amorphous InGaZnO4, In atom (bonded to 5 O; 3.14 Å from the defect) at an O vacancy holding one H (charge -1; as H on metal; the missing O was bonded to 1 Ga and 3 Zn; nearest metals Zn at 1.8 Å, Zn at 1.9 Å, Zn at 2.0 Å, Ga at 3.0 Å and In at 3.3 Å) by LAK on r²SCAN geometries (remark: such values missed their lab check, which had only other elements; a learned potential made the glass; it may ionize in a larger cell; metals trap two of the electrons, and in HSE06 such forms are almost never as stable as charge +1; the sign means little, as η is near 1) → quadrupole coupling C_Q of ¹¹⁵In 87 MHz